First-principles data

Compound & Space group & System & Method & Remark & Result & lab value \\
\hline
Ga$_4$AlPAs$_4$(010) surface & Cm & 7.9 Å film & LDA & - & ionization energy 5.26 eV & - \\
MgHg2S2Se & P3m1 & (11-20) surface, 4.2 Å film & GGA-PBEsol & - & calculated smallest direct gap 2.278 eV & - \\
NbSe$_2$ & P6$_3$/mmc & two-dimensional crystal, 4 layers & PBE+D3(BJ) & - & mean distance to the nearest neighbour 2.591 Å; height between the outermost atoms 21.75 Å; mean spacing of the layers 6.121 Å & - \\
Ta3V3B4 & P2/m & neutral B vacancy (site 1 of 2), 30-atom cell, from the pure elements & PET-OMAD-S (machine-learned potential) & - & formation energy 2.69 eV & - \\
WMo$_2$S$_6$ & Cm & two-dimensional crystal, 4 layers & r²SCAN+D3(BJ) & - & cleavage energy 0.48 J/m² & - \\
CsRbSnBrCl5 & Imm2 & - & LDA & - & electron effective mass 0.36 electron masses & - \\
NbNiAl$_2$ & I$\bar{4}$m2 & - & LDA & - & density of states within about 0.2 eV of the Fermi level 0.870 states/eV per atom; mean Fermi velocity 2.983 10⁵ m/s & - \\
D022 VPd3 & I4/mmm & (100) surface, 7.6 Å film & WC & - & density of states within about 0.2 eV of the Fermi level 1.071 states/eV per atom; spin polarisation near the Fermi level 47.66 %; largest spin moment on one atom 1.809 μB & - \\
InAl2P3 & I-4m2 & - & r²SCAN+rVV10 & - & calculated widest gap near the Fermi level 1.833 eV; calculated gap between filled and empty levels 1.833 eV & - \\
CoPd & R$\bar{3}$m & - & GGA-PBEsol & - & density of states within about 0.2 eV of the Fermi level 1.081 states/eV per atom; mean Fermi velocity 3.579 10⁵ m/s; spin polarisation near the Fermi level -73.87 %; largest spin moment on one atom 1.970 μB & CoPd (phase not stated): ordered moment = 2 μB (for Co, neutron diffraction) \\
K$_2$PtH$_4$(100) surface & I4/mmm & 8.5 Å film & PBE0@PBE & - & calculated smallest direct gap 4.758 eV & - \\
Au$_3$CuIn$_2$(110) surface & P4mm & 5.0 Å film & GGA-PBEsol & doubtful & density of states within about 0.2 eV of the Fermi level 0.370 states/eV per atom & - \\